Relaxed structures from a DFT study of these cases:
- C on O's site with added H near the interface of amorphous Al2O3 on amorphous InGaZnO4
- C on O's site near the interface of amorphous Al2O3 on amorphous InGaZnO4

They can include metastable forms and reference structures, such as a clean host or a free molecule. Learned potentials proposed many of the starting structures, and made any amorphous part.

A periodic cell (Al52CGa20HIn20O157Zn20, charge +5), relaxed in r2SCAN:
271
Lattice="11 0 0 0 11 0 0 0 25.6374" pbc="T T T"
O 0.282 10.089 0.119
Ga 8.358 3.656 0.227
O 7.543 9.55 0.281
In 2.593 3.981 0.494
Zn 3.551 0.474 0.555
Zn 6.945 0.362 0.684
O 5.729 7.201 0.709
In 3.575 7.508 0.988
In 9.434 9.141 0.968
Ga 5.712 5.289 1.065
O 1.369 7.784 1.084
O 5.823 3.21 1.173
O 9.069 5.154 1.16
In 0.006 6.102 1.197
O 3.852 5.396 1.299
Zn 10.996 2.712 1.486
O 3.34 9.842 1.541
O 9.092 2.477 1.557
Zn 1.442 9.779 1.709
O 3.275 2.098 1.789
O 1.061 4.25 2.116
O 0.825 1.028 2.243
O 5.874 0.419 2.402
Ga 5.086 2.103 2.369
O 9.595 7.53 2.408
O 8.938 10.582 2.5
O 6.409 5.502 2.855
Zn 8.462 5.798 2.913
O 4.268 7.71 2.997
Ga 10.472 0.249 3.208
Ga 2.222 1.732 3.312
Zn 8.856 2.845 3.37
O 0.451 9.614 3.44
In 4.279 9.82 3.38
O 0.96 6.561 3.496
Ga 10.702 7.881 3.825
Ga 1.487 4.749 3.92
In 7.367 10.849 3.937
O 4.754 2.705 4.042
Zn 4.962 4.668 3.984
Zn 2.752 7.157 4.03
In 6.059 7.278 4.128
O 2.941 0.277 4.265
O 9.468 4.377 4.335
O 6.033 9.349 4.336
O 7.663 1.864 4.449
O 1.622 2.962 4.483
O 3.23 5.304 4.473
O 10.325 1.392 4.607
O 8.022 6.838 4.802
O 2.956 8.723 5.134
Zn 1.517 9.937 5.058
Ga 6.154 2.507 5.259
Zn 10.922 3.251 5.511
O 6.249 4.31 5.564
O 10.588 8.163 5.617
O 8.331 10.173 5.715
O 0.905 5.009 5.856
In 8.325 5.011 5.93
Zn 3.918 0.538 5.964
O 5.287 6.856 6.04
O 5.798 0.925 6.056
In 9.588 0.689 6.388
In 8.622 8.177 6.436
In 2.917 5.193 6.695
Zn 0.213 6.593 6.66
O 0.537 10.597 6.689
O 2.233 1.352 6.79
H 1.112 0.387 6.935
In 3.893 8.09 6.918
O 9.949 2.699 7.177
O 3.863 2.768 7.224
O 4.335 10.135 7.247
C 2.587 2.438 7.298
Zn 5.749 5.415 7.296
O 9.383 6.315 7.354
In 6.558 10.588 7.478
O 1.636 7.69 7.595
O 7.495 4.419 7.785
O 7.106 8.589 7.765
O 1.826 3.276 7.868
Ga 0.745 9.267 8.021
O 8.415 0.519 8.104
In 8.057 2.58 8.597
O 10.044 9.069 8.701
O 6.156 1.865 8.876
Ga 4.473 2.359 9.007
Zn 8.53 5.539 9.018
In 0.076 3.07 9.061
O 4.198 8.233 9.068
Ga 3.983 10.12 9.117
O 5.823 5.992 9.182
O 1.974 9.72 9.33
O 3.513 0.893 9.444
O 0.126 1.041 9.495
Zn 2.244 7.65 9.555
In 6.337 8.06 9.641
O 5.888 10.213 9.624
O 9.269 3.802 9.864
In 9.479 10.888 9.901
O 4.049 3.636 10.241
Ga 9.934 7.915 10.209
Zn 1.779 0.409 10.271
O 8.282 7.029 10.263
Ga 4.681 5.363 10.437
O 0.485 7.009 10.399
Zn 6.323 0.826 10.622
O 8.179 1.342 10.626
O 1.095 3.913 10.666
O 3.189 6.491 10.797
O 9.744 9.395 11.346
Ga 2.632 3.15 11.42
O 2.185 1.445 11.823
In 1.369 5.727 11.796
In 8.996 2.78 11.85
O 3.309 9.431 11.881
O 5.49 5.972 12.011
Ga 4.22 7.635 11.981
O 5.853 8.559 11.981
Zn 7.579 6.287 12.054
O 5.265 1.232 12.162
O 8.315 4.59 12.524
Zn 4.864 10.393 12.551
O 2.82 4.421 12.684
O 10.163 1.326 12.795
Ga 9.752 8.93 13.125
Ga 0.966 1.264 13.163
O 8.256 7.778 13.227
Ga 2.198 9.099 13.344
O 0.499 8.181 13.371
Zn 4.415 5.002 13.491
O 3.209 7.314 13.457
Ga 5.915 2.048 13.644
O 0.242 5.532 13.562
O 7.78 2.197 13.721
Ga 6.652 8.486 13.783
O 5.894 3.857 13.941
O 1.403 10.711 13.961
Al 7.723 4.105 14.13
O 6.207 10.245 14.077
O 0.983 2.692 14.269
Al 10.995 4.1 14.498
Al 0.521 6.921 14.637
O 9.491 9.962 14.594
In 9.266 1.069 14.818
O 9.34 3.79 14.978
O 7.432 5.636 15.052
O 3.084 9.24 15.055
O 5.699 7.66 15.225
O 5.301 1.505 15.334
Al 3.614 7.529 15.307
O 4.136 5.737 15.367
O 1.931 6.733 15.613
O 10.144 7.226 15.652
Al 1.936 10.426 15.703
Al 6.14 10.98 15.685
O 3.054 3.43 15.826
Al 5.822 5.774 15.881
Al 1.395 2.556 16.102
O 0.678 4.336 16.135
Al 2.504 5.086 16.097
Al 8.565 6.518 16.149
Al 9.804 8.994 16.097
O 7.792 0.336 16.226
O 2.208 1.031 16.264
O 10.506 1.914 16.413
Al 4.584 2.797 16.394
O 8.152 8.306 16.36
O 0.444 9.665 16.377
Al 9.639 3.491 16.811
O 5.723 4.148 16.769
O 5.479 9.796 16.794
Al 6.493 8.296 16.948
O 8.851 5.123 17.249
O 7.985 2.792 17.32
O 3.892 7.696 17.264
O 6.654 6.46 17.378
O 2.682 10.19 17.634
Al 7.206 4.323 17.703
Al 7.865 1.125 17.81
Al 4.144 9.338 17.841
O 4.264 1.946 17.881
O 2.508 5.256 17.852
Al 2.609 1.076 18.127
O 1.498 2.6 18.062
Al 0.94 9.605 18.09
Al 2.71 6.91 18.356
O 10.269 3.492 18.549
O 10.148 9.101 18.524
O 6.438 0.541 18.641
Al 1.131 4.349 18.621
O 1.355 7.983 18.581
Al 10.883 1.8 18.747
O 6.724 8.556 18.722
O 9.318 0.815 18.756
O 0.864 0.22 18.866
O 0.067 5.759 18.851
Al 7.187 6.848 19.175
Al 9.417 5.071 19.259
Al 10.675 7.447 19.274
Al 5.07 1.552 19.43
O 7.425 4.789 19.381
O 8.92 6.866 19.351
O 4.513 9.383 19.618
Al 9.449 10.29 19.638
Al 6.356 10.013 19.791
O 3.338 0.904 19.852
O 3.437 6.776 19.947
O 1.863 4.288 20.313
O 5.891 2.887 20.383
O 5.924 6.457 20.361
O 0.451 1.909 20.53
O 7.974 10.189 20.514
Al 4.803 7.805 20.73
Al 0.952 0.209 20.772
Al 6.104 4.699 20.8
O 5.573 0.421 20.876
O 2.07 9.833 20.942
Al 3.771 10.508 20.926
O 9.758 4.707 20.972
O 0.112 7.484 20.991
Al 2.927 5.515 21.061
O 10.442 10.361 21.056
Al 1.315 3.064 21.461
O 6.125 8.855 21.462
Al 6.507 1.787 21.709
O 4.351 4.632 21.655
Al 0.047 5.791 21.841
Al 1.668 8.163 21.779
O 3.593 8.237 22.007
Al 7.553 9.601 22.118
O 8.171 2.353 22.167
O 1.816 6.298 22.175
O 7.146 4.887 22.309
O 2.719 2.438 22.407
Al 8.812 4.179 22.398
O 0.498 4.012 22.647
O 3.932 10.916 22.73
O 0.929 0.452 22.759
Al 10.475 10.071 22.787
Al 4.113 3.409 22.907
O 8.995 8.966 22.915
O 7.06 0.125 23.063
O 5.581 2.429 23.105
O 9.795 5.936 23.113
Al 2.564 0.863 23.219
O 0.719 8.822 23.248
Al 4.16 7.93 23.621
Al 8.402 1.429 23.681
Al 6.566 5.767 23.744
O 5.008 6.444 23.682
Al 5.386 10.836 23.749
Al 9.252 7.417 23.786
O 9.787 0.371 23.967
O 9.259 3.591 24.145
Al 0.026 3.909 24.299
O 7.574 7.153 24.274
O 5.384 9.135 24.257
O 4.014 3.459 24.683
O 2.822 8.106 24.729
Al 0.439 0.69 24.758
O 2.237 0.655 24.887
Al 5.717 2.703 25
Al 1.03 8.412 24.977
O 7.484 1.958 25.132
O 6.686 4.579 25.105
O 5.214 0.836 25.222
O 0.406 2.421 25.219
O 0.959 5.062 25.24
O 10.266 7.709 25.222
Al 6.565 8.249 25.25

A periodic cell (Al52CGa20HIn20O157Zn20, charge +5), relaxed in r2SCAN:
271
Lattice="11 0 0 0 11 0 0 0 25.6374" pbc="T T T"
O 0.251 10.163 0.133
Ga 8.344 3.639 0.213
O 7.509 9.586 0.27
In 2.536 3.979 0.487
Zn 3.519 0.552 0.622
Zn 6.829 0.356 0.691
O 5.867 7.308 0.927
Ga 5.624 5.14 0.992
In 3.445 7.564 1
In 9.406 9.237 0.959
O 5.738 3.154 1.128
O 9.009 5.189 1.114
In 10.929 6.175 1.12
O 1.292 7.862 1.087
O 3.807 5.468 1.185
O 9.098 2.509 1.543
Zn 10.995 2.75 1.542
O 3.269 9.91 1.611
O 3.234 2.185 1.791
Zn 1.381 9.925 1.756
O 0.957 4.396 2.103
O 5.677 0.374 2.373
O 0.801 1.099 2.37
O 9.523 7.594 2.353
Ga 5.143 2.171 2.505
O 8.886 10.606 2.557
O 6.263 5.347 2.755
Zn 8.465 5.665 2.901
O 4.145 7.754 2.965
In 6.237 7.465 3.053
Ga 10.411 0.318 3.282
Ga 2.279 1.877 3.392
Zn 8.693 2.808 3.359
O 0.915 6.728 3.527
O 0.453 9.707 3.529
In 4.249 9.903 3.453
O 6.977 2.143 3.829
Ga 10.622 8.004 3.77
Ga 1.279 4.871 3.918
In 7.258 0.035 3.962
O 4.37 2.858 4.041
Zn 4.744 4.87 3.999
Zn 2.682 7.3 4.104
O 6.135 9.255 4.141
O 9.241 4.376 4.328
O 2.952 0.4 4.372
O 1.339 3.046 4.423
O 7.678 6.826 4.52
O 9.833 1.443 4.602
O 2.993 5.421 4.554
Zn 1.649 10.036 5.12
Ga 5.829 2.64 5.233
O 3.152 8.802 5.233
Zn 10.721 3.28 5.517
O 6.015 4.439 5.509
O 10.179 8.195 5.507
In 8.005 5.09 5.831
O 0.513 5.175 5.785
O 8.138 10.383 5.772
O 5.714 0.976 5.908
H 2.836 3.415 6.035
In 8.154 8.265 6.017
Zn 3.732 0.711 6.204
In 9.84 0.513 6.516
O 0.629 10.486 6.638
In 2.346 5.695 6.681
Zn 10.668 6.703 6.667
In 4.498 8.283 6.849
O 4.274 6.277 6.875
C 2.886 3.105 7.092
O 10.107 2.577 7.22
O 8.834 6.469 7.233
O 2.557 1.827 7.265
O 6.596 8.531 7.377
O 4.38 10.301 7.357
O 4.273 3.294 7.487
Zn 5.531 4.92 7.499
In 6.578 10.803 7.518
O 1.354 7.435 7.59
O 7.446 4.168 7.665
O 2.081 3.954 7.893
Ga 0.783 9.232 7.949
O 8.552 0.422 8.156
In 8.206 2.485 8.606
O 6.228 1.693 8.793
O 10.129 9.084 8.772
In 0.336 3.112 8.941
Ga 4.511 2.253 9.014
Zn 8.291 5.465 8.965
O 4.286 8.202 9.088
Ga 4.066 10.044 9.214
O 6.017 5.838 9.261
O 2.045 9.641 9.252
Zn 2.294 7.624 9.532
O 0.205 1.113 9.579
In 6.415 7.994 9.561
O 6.109 10.103 9.61
O 3.734 0.772 9.713
O 9.397 3.839 9.752
In 9.603 10.898 9.987
Zn 1.864 0.4 10.192
O 8.315 7.043 10.212
Ga 10.002 7.901 10.22
O 4.23 3.511 10.37
O 0.559 7.001 10.445
Ga 4.79 5.268 10.506
Zn 6.418 0.762 10.623
O 8.254 1.387 10.614
O 1.173 3.848 10.711
O 3.28 6.422 10.747
O 9.769 9.364 11.383
Ga 2.728 3.092 11.459
O 2.252 1.39 11.836
In 9.152 2.848 11.761
In 1.451 5.681 11.792
O 3.338 9.396 11.845
Zn 7.63 6.298 12.044
Ga 4.258 7.596 11.964
O 5.871 8.54 12.013
O 5.548 5.96 12.06
O 5.372 1.171 12.163
O 8.368 4.591 12.499
Zn 4.895 10.361 12.544
O 2.874 4.387 12.715
O 10.199 1.321 12.753
Ga 0.998 1.248 13.132
O 8.285 7.754 13.25
Ga 9.779 8.908 13.152
Ga 2.222 9.085 13.314
O 3.215 7.294 13.431
O 0.525 8.177 13.383
Zn 4.466 4.964 13.509
Ga 5.996 2.011 13.634
O 0.291 5.519 13.552
O 7.851 2.202 13.719
Ga 6.671 8.466 13.784
O 5.943 3.822 13.929
O 1.417 10.691 13.943
Al 7.767 4.088 14.104
O 6.243 10.224 14.091
O 0.986 2.665 14.267
Al 0.03 4.095 14.492
Al 0.556 6.91 14.628
O 9.507 9.954 14.61
In 9.299 1.062 14.796
O 9.375 3.819 14.984
O 3.111 9.228 15.035
O 7.451 5.616 15.05
O 5.718 7.645 15.234
O 5.337 1.49 15.323
Al 3.632 7.516 15.29
O 4.158 5.726 15.362
O 1.958 6.725 15.617
O 10.176 7.217 15.643
Al 1.951 10.411 15.675
Al 6.171 10.966 15.686
O 3.076 3.415 15.816
Al 5.842 5.765 15.878
Al 1.414 2.546 16.09
O 0.711 4.329 16.13
Al 2.529 5.072 16.093
Al 8.603 6.501 16.12
Al 9.823 8.982 16.109
O 7.82 0.334 16.228
O 2.214 1.014 16.252
O 10.517 1.913 16.421
Al 4.612 2.783 16.369
O 8.174 8.276 16.368
O 0.469 9.65 16.368
Al 9.651 3.495 16.805
O 5.736 4.138 16.762
O 5.504 9.788 16.8
Al 6.508 8.277 16.944
O 7.999 2.805 17.326
O 8.869 5.132 17.259
O 3.902 7.691 17.26
O 6.647 6.442 17.392
O 2.7 10.184 17.633
Al 7.213 4.338 17.698
Al 7.881 1.134 17.8
Al 4.159 9.33 17.829
O 4.277 1.935 17.857
O 2.521 5.248 17.85
Al 2.622 1.07 18.104
O 1.515 2.592 18.053
Al 0.958 9.601 18.076
Al 2.715 6.907 18.343
O 10.289 3.497 18.545
O 10.153 9.1 18.506
O 6.452 0.556 18.639
Al 1.144 4.342 18.616
O 1.361 7.981 18.585
Al 10.896 1.796 18.72
O 6.729 8.551 18.723
O 9.328 0.819 18.754
O 0.874 0.212 18.857
O 0.085 5.758 18.874
Al 7.193 6.844 19.175
Al 9.427 5.072 19.254
Al 10.68 7.45 19.274
Al 5.073 1.565 19.409
O 7.422 4.791 19.387
O 8.927 6.866 19.358
O 4.517 9.389 19.616
Al 9.455 10.29 19.625
O 3.339 0.917 19.836
Al 6.361 10.021 19.771
O 3.439 6.779 19.938
O 1.881 4.281 20.312
O 5.858 2.908 20.387
O 5.929 6.471 20.374
O 0.458 1.907 20.513
O 7.977 10.186 20.502
Al 4.797 7.815 20.722
Al 0.962 0.209 20.752
Al 6.099 4.714 20.798
O 5.57 0.431 20.863
Al 3.779 10.536 20.904
O 9.74 4.712 20.978
O 0.099 7.501 20.998
O 2.087 9.836 20.955
O 10.45 10.365 21.043
Al 2.917 5.529 21.06
Al 1.311 3.062 21.453
O 6.11 8.867 21.477
Al 6.48 1.8 21.701
O 4.352 4.688 21.704
Al 0.03 5.798 21.839
Al 1.658 8.166 21.786
O 3.594 8.174 22.03
Al 7.546 9.613 22.105
O 8.14 2.36 22.169
O 1.794 6.298 22.172
O 7.127 4.903 22.322
O 2.716 2.433 22.395
Al 8.792 4.175 22.395
O 0.485 4.006 22.64
O 3.921 10.902 22.714
O 0.919 0.473 22.763
Al 10.47 10.102 22.777
Al 4.091 3.42 22.905
O 8.987 8.989 22.906
O 7.042 0.122 23.062
O 5.552 2.426 23.097
O 9.79 5.95 23.124
Al 2.562 0.859 23.221
O 0.71 8.854 23.249
Al 8.366 1.423 23.68
Al 4.135 7.939 23.656
Al 5.365 10.82 23.736
Al 6.562 5.772 23.764
Al 9.242 7.442 23.772
O 5.019 6.49 23.929
O 9.776 0.401 23.957
O 9.245 3.592 24.139
Al 0.011 3.931 24.293
O 7.568 7.166 24.278
O 5.358 9.136 24.285
Al 0.431 0.742 24.745
O 3.986 3.47 24.675
O 2.787 8.165 24.744
O 2.232 0.666 24.892
Al 5.662 2.647 24.981
Al 0.991 8.494 24.989
O 7.447 1.949 25.131
O 6.672 4.569 25.103
O 5.163 0.82 25.195
O 0.418 2.465 25.249
O 0.937 5.103 25.212
O 10.232 7.778 25.208
Al 6.556 8.255 25.251

A periodic cell (Al52CGa20HIn20O157Zn20, charge +5), relaxed in r2SCAN:
271
Lattice="11 0 0 0 11 0 0 0 25.6374" pbc="T T T"
Ga 8.383 3.7 0.139
O 0.371 10.133 0.131
In 2.477 3.747 0.331
O 7.503 9.498 0.301
Zn 3.606 0.539 0.712
O 5.67 7.166 0.733
Zn 6.955 0.303 0.843
O 9.153 5.28 0.924
In 9.451 9.253 0.919
Ga 5.658 5.211 1.008
In 0.099 6.141 1.148
In 3.572 7.529 1.085
O 1.416 7.852 1.15
O 5.776 3.178 1.202
Zn 10.864 2.649 1.341
O 3.761 5.243 1.268
O 8.97 2.643 1.625
O 3.112 2.182 1.694
O 3.405 9.806 1.737
Zn 1.435 9.795 1.799
O 0.877 4.231 2.017
O 0.6 0.938 2.219
Zn 8.173 6.19 2.29
O 8.816 10.663 2.426
O 9.323 7.734 2.484
O 6.065 0.57 2.734
O 6.462 5.512 2.721
Ga 6.039 2.432 2.78
Ga 2.071 1.703 3.091
Zn 3.66 5.074 3.181
O 3.988 7.095 3.196
Ga 10.343 0.143 3.303
O 0.65 6.539 3.396
Zn 9.105 2.903 3.497
O 0.352 9.548 3.574
In 4.218 9.962 3.635
Ga 0.797 4.656 3.828
O 4.561 3.308 3.865
Ga 10.424 7.872 3.961
O 7.257 2.896 4.07
In 7.452 10.524 4.095
O 2.837 0.443 4.235
In 5.886 6.958 4.236
O 1.377 2.892 4.278
Zn 2.319 7.176 4.273
O 5.95 9.102 4.292
O 9.909 1.295 4.637
O 10.079 4.228 4.562
O 2.445 5.23 4.78
C 4.141 2.759 4.941
Zn 1.562 10.136 5.048
H 3.063 2.802 5.12
O 7.77 6.668 5.083
O 2.955 8.797 5.067
O 8.94 9.727 5.367
Zn 0.148 2.582 5.723
O 10.399 7.427 5.709
O 4.874 2.158 5.754
Ga 6.777 2.48 5.774
O 7.202 0.713 5.947
In 8.854 5.085 5.954
O 4.92 6.57 6.114
In 9.592 0.33 6.606
In 8.515 8.058 6.606
O 0.775 10.669 6.724
O 7.227 3.92 6.829
In 2.437 4.466 6.761
In 3.98 8.25 6.881
O 1.719 2.463 7.032
Zn 2.67 0.803 7.136
O 9.739 2.466 7.108
O 0.526 4.87 7.321
O 4.164 10.391 7.253
Zn 5.754 5.348 7.35
Zn 0.07 6.71 7.434
O 1.897 7.727 7.6
O 4.223 4.131 7.659
O 8.996 6.218 7.667
O 6.882 8.725 7.722
In 6.412 10.78 7.717
Ga 0.929 9.314 7.975
O 8.486 0.218 8.392
O 10.276 8.61 8.392
O 6.108 1.858 8.455
In 8.146 2.458 8.549
Ga 4.457 2.658 8.722
In 0.228 3.245 8.724
O 3.398 1.159 9.033
O 4.31 8.273 9.005
O 6.193 5.843 9.22
Ga 3.909 10.152 9.234
Zn 8.247 5.521 9.326
O 10.998 1.232 9.378
O 2.017 9.847 9.379
O 9.261 3.892 9.609
Zn 2.361 7.491 9.555
In 6.382 8.169 9.723
O 5.711 10.403 9.771
Zn 1.676 0.676 10.038
O 1.761 3.919 9.982
Ga 10.032 7.899 10.125
O 0.546 6.875 10.31
O 8.295 7.211 10.339
In 9.521 0.212 10.403
O 4.585 3.439 10.414
Ga 4.918 5.268 10.487
Zn 6.146 1.149 10.614
O 7.982 1.663 10.588
O 3.407 6.389 10.7
Ga 2.886 3.074 11.25
O 9.905 9.372 11.238
In 1.176 5.325 11.629
O 2.244 1.43 11.673
In 9.142 2.971 11.758
O 3.42 9.366 11.775
O 5.944 8.533 11.949
Ga 4.293 7.545 11.975
O 5.564 5.974 12.078
O 5.192 1.234 12.234
Zn 7.625 6.428 12.156
O 10.995 3.627 12.253
O 10.136 0.992 12.354
O 8.175 4.658 12.436
Zn 4.926 10.357 12.521
O 2.845 4.312 12.564
Ga 0.908 1.238 12.924
Ga 9.868 9.036 13.075
O 8.352 7.902 13.255
Ga 2.287 9.104 13.264
O 0.558 8.27 13.369
Zn 4.371 4.932 13.492
O 3.282 7.351 13.459
O 7.855 2.194 13.643
O 0.462 5.624 13.604
Ga 5.978 2.036 13.659
Ga 6.723 8.526 13.821
O 1.508 10.743 13.813
O 5.91 3.841 13.967
Al 0.026 3.988 14.09
Al 7.745 4.116 14.07
O 6.233 10.264 14.078
O 0.717 2.341 14.346
O 9.549 10.082 14.539
Al 0.608 6.992 14.622
In 9.336 1.186 14.841
O 9.391 3.756 14.867
O 7.478 5.651 15.017
O 3.109 9.26 15.037
O 5.744 7.664 15.218
O 5.356 1.512 15.349
O 4.15 5.73 15.337
Al 3.64 7.539 15.299
O 10.192 7.303 15.597
Al 1.927 10.461 15.575
O 3.051 3.415 15.739
O 1.971 6.782 15.664
Al 6.19 10.993 15.7
Al 5.848 5.77 15.841
O 0.658 4.262 15.961
Al 2.438 5.065 16.033
Al 9.823 9.054 16.002
Al 1.382 2.515 16.06
Al 8.634 6.558 16.076
O 7.847 0.368 16.219
O 2.24 1.007 16.258
O 8.18 8.346 16.305
O 0.462 9.707 16.342
Al 4.601 2.824 16.359
O 10.526 1.904 16.571
Al 9.808 3.612 16.71
O 5.765 4.161 16.755
O 5.529 9.8 16.803
Al 6.532 8.29 16.936
O 8.958 5.189 17.188
O 8.089 2.848 17.263
O 3.947 7.693 17.251
O 6.713 6.453 17.354
Al 7.298 4.365 17.626
O 2.719 10.184 17.68
Al 7.922 1.189 17.79
O 2.462 5.242 17.797
Al 4.177 9.335 17.831
O 4.293 1.966 17.854
O 1.548 2.597 18.035
Al 2.646 1.066 18.096
Al 0.974 9.602 18.052
Al 2.735 6.892 18.302
O 10.349 3.561 18.544
O 6.498 0.564 18.638
Al 10.895 1.807 18.618
O 1.375 7.965 18.562
O 10.203 9.122 18.582
Al 1.2 4.308 18.69
O 6.783 8.543 18.712
O 0.875 0.22 18.839
O 9.324 0.854 18.802
O 0.182 5.734 19.149
Al 7.244 6.833 19.148
O 7.488 4.766 19.341
Al 9.473 5.059 19.313
O 8.979 6.848 19.342
Al 10.718 7.474 19.323
Al 5.104 1.547 19.386
O 4.565 9.367 19.618
Al 9.493 10.325 19.664
O 3.388 0.899 19.833
Al 6.411 10 19.772
O 3.516 6.74 19.881
O 2.061 4.183 20.287
O 5.99 6.433 20.35
O 5.927 2.857 20.39
O 0.509 1.919 20.506
O 8.015 10.164 20.537
Al 0.989 0.223 20.703
Al 4.847 7.783 20.703
Al 6.143 4.676 20.758
O 5.6 0.378 20.866
Al 3.823 10.511 20.918
Al 3.012 5.49 21.014
O 2.111 9.864 20.979
O 9.677 4.734 21.081
O 0.091 7.567 21.056
O 10.479 10.417 21.097
Al 1.427 3.023 21.448
O 6.173 8.796 21.466
Al 6.492 1.721 21.689
O 4.428 4.62 21.671
Al 0.102 5.802 21.789
Al 1.701 8.168 21.783
O 3.632 8.189 22.004
O 1.87 6.304 22.06
Al 7.605 9.516 22.12
O 8.174 2.182 22.176
Al 8.732 3.917 22.323
O 7.159 4.787 22.304
O 2.804 2.382 22.416
O 0.608 4.038 22.562
Al 10.544 10.072 22.813
O 3.983 10.867 22.758
O 0.957 0.468 22.863
Al 4.192 3.366 22.895
O 9.063 8.922 22.941
O 5.62 2.318 23.129
O 7.081 10.994 23.121
Al 2.626 0.824 23.257
O 10.197 5.981 23.333
O 0.796 8.835 23.283
Al 4.175 7.871 23.628
Al 8.344 1.243 23.712
Al 6.622 5.712 23.723
O 5.078 6.416 23.725
Al 9.365 7.398 23.846
Al 5.41 10.759 23.808
O 9.807 0.332 24.036
O 9.259 3.673 24.066
Al 10.976 4.276 24.15
O 7.655 7.083 24.294
O 5.393 9.062 24.272
Al 0.504 0.775 24.721
O 4.097 3.434 24.669
O 2.871 8.078 24.785
O 2.324 0.718 24.952
Al 5.724 2.59 25.043
Al 1.097 8.475 25.012
O 0.451 2.564 25.133
O 6.7 4.547 25.115
O 7.519 1.923 25.154
O 1.095 5.158 25.195
Al 6.567 8.17 25.242
O 5.274 0.74 25.319
O 10.319 7.779 25.307
